| crystal | space group | functional | optical absorption per unit volume of a small spherical particle in water between 400 and 700 nm [μm²/μm³] | optical absorption per unit volume of a small spherical particle in water between 700 and 1350 nm [μm²/μm³] |
|---|---|---|---|---|
| trigonal Ag$_2$Au$_9$Zn$_4$ | P$\bar{3}$m1 | DFT-r2SCAN | 27 | 1.9 |